Nb₃Co₃Ni₅ (Cm) was studied in PBEsol (remark: doubtful: it includes the strain energy of another functional's geometry), where its energy of mixing from Nb3Co8 and Nb3Ni8 in the C2/m structure equals 14.21 meV/atom.